First-principles data

| formula | symmetry | theory | ΔEf [eV/atom] | observed |
|---|---|---|---|---|
| BaAc2ZnTe5 | I4/mcm, No. 140 | r²SCAN | -1.63 | - |
| MgAl4S7 | F-43m, No. 216 | r²SCAN | -1.26 | - |
| ilmenite-type ZnSiO3 | R-3, No. 148 | HSE06 | -2.26 | ZnSiO3 (phase not stated): formation enthalpy = -1262 kJ/mol |
| LiCa2NiN2 | P-4m2, No. 115 | r²SCAN | -0.74 | - |
| AgGaSnSiP4 | I-4 | r²SCAN | -0.17 | - |
| Ge5Si3 | P6_3mc, No. 186 | HSE06 | 0.03 | - |
| SnAs | Pnnm, No. 58 | r2SCAN+rVV10 | -0.04 | - |
| K2MoO4 | C2/m, No. 12 | r2SCAN+rVV10 | -2.30 | formation enthalpy = -1498.7 kJ/mol, or -2.219 eV/atom (298 K) |
| PbTiO3 | P6_3mc, No. 186 | r²SCAN | -2.36 | PbTiO3 (macedonite, P4mm): formation enthalpy = -1198.7 kJ/mol (298.15 K) |
| Mo2Si | P6_222, No. 180 | PBEsol | -0.37 | - |
| TiPdSn | P6_3mc, No. 186 | r²SCAN | -0.61 | - |
| Cs2TiTe3 | Cmcm, No. 63 | r2SCAN+rVV10 | -1.15 | - |
| YMo2SiC | Cmcm, No. 63 | r²SCAN | -0.49 | - |
| LiMg2TaN3F | Amm2, No. 38 | r²SCAN | -1.70 | - |
| PdSi64 | P-43m, No. 215 | r²SCAN | 0.01 | - |
| Al2O3 | Pnma, No. 62 | HSE06 | -3.13 | Al2O3 (α, R-3c): formation enthalpy = -1675.7 kJ/mol |